compound & space group & functional & heat of formation [eV per atom] \\
\hline
rhombohedral Zr$_5$As$_2$Te$_4$ & R$\bar{3}$m, no. 166 & r2SCAN+D4 & -1.16 \\
tetragonal AlGa$_2$Fe$_5$ & I4/mmm, no. 139 & DFT-r2SCAN & -0.07 \\
Pb3SnSe4 & Pm-3m & r2SCAN+rVV10 & -0.61 \\
Ba7MgRu16O48 & P31m & DFT-r2SCAN & -1.62 \\
monoclinic praseodymium niobate & - & r2SCAN+rVV10 & -3.43 \\
rhombohedral SrNi$_2$As$_2$O$_8$ & R$\bar{3}$, no. 148 & r2SCAN+U+rVV10 & -1.80 \\
tetragonal V$_2$Ba$_3$O$_7$ & I4/mmm, no. 139 & DFT-r2SCAN & -2.96 \\
orthorhombic Cs$_{10}$AsPS$_8$Cl$_4$ & Imm2, no. 44 & HSEsol & -1.38 \\